Simulation summary

Task: estimate the PET-OMat-S (machine-learned potential) result for PtPd2Au [P4/mmm, tetragonal] ((001) in-plane biaxial strain of +1%).
Answer: volume 16 Å³ per atom

Q: What does DFT (PBEsol) give for Sc4BiTe2Se [I4/mmm]?
A: The volume is 24 Å³ per atom.

Q: What does DFT (r2SCAN) give for Sr3NiSb2O9 [P-3m1, trigonal]?
A: The volume is 13 Å³ per atom.

Task: estimate the PET-OMat-S (machine-learned potential) result for InGaP2 [P3m1].
Answer: volume 24 Å³ per atom

Q: What does GFN1-xTB (tight binding) give for ordered Si0.5Ge0.5 [I-4, tetragonal]?
A: The volume is 23 Å³ per atom.

Task: estimate the DFT (r2SCAN) result for AlAsSSe3 [P1, triclinic].
Answer: volume 27 Å³ per atom

Task: estimate the hybrid DFT (HSE06) result for MgCdHg2Se4 [P3m1].
Answer: volume 29 Å³ per atom

Task: estimate the PET-OMat-S (machine-learned potential) result for Y3Ni4As4 [Immm, orthorhombic].
Answer: volume 17 Å³ per atom